We ran DFT-r2SCAN on interstitial H near the interface of amorphous Al2O3 on amorphous InGa3Zn2O8 (0.6 Å into the amorphous Al2O3 from interface 1, bonded to 1 O at charge +1, bonded to 2 O at charge -1) (remark: one site in one model; one charge is only metastable; the H stays a proton, with its electrons on the stack's own atoms; the same calculation in HSE06 missed its lab check) and found that its Fermi level above the amorphous InGa3Zn2O8 VBM at which charge states +1 and 0 have equal formation energy is 4.38 eV and its Fermi level above the amorphous InGa3Zn2O8 VBM at which charge states +1 and -1 have equal formation energy is 2.62 eV.
When V_O near the a-HfO2/a-InGa3Zn2O8 interface (0.7 Å into the amorphous InGa3Zn2O8 from interface 1) is calculated with HISS (remark: one site in one model; one charge is only metastable; the glass itself may hold the carrier; a nearby site is lower; a lower state of another sort isn't counted; includes a wider rearrangement of the stack; a lower structure may be missing; the same calculation in HSE06 missed its lab check), the Fermi level above the amorphous InGa3Zn2O8 VBM at which charge states +2 and +1 have equal formation energy is 4.43 eV.